Calculated properties

* 4H-carborundum (P63mc), complex formed by fluorine in an interstitial position and a substitutional boron impurity at the carbon site (F_i–B_C), 4H polytype, charge -1, spin 1/2, on the quasi-cubic site of C, about Cs symmetry, nucleus: C with 4 Si at 1.86 to 1.93 Å, 4.49 Å from the atom with the most spin: DFT-HSE06 (remark: this charge is never the stable one) isotropic HFCC for ¹³C 3.89 MHz, dipolar part of the ¹³C hyperfine interaction, (A∥ − A_iso)/2 1.70 MHz, Voronoi atomic spin population ρ 0.013 electrons, atomic s spin population ρs (PAW sphere) 0.001 electrons, Np↑ − Np↓ in the atom's PAW sphere 0.008 electrons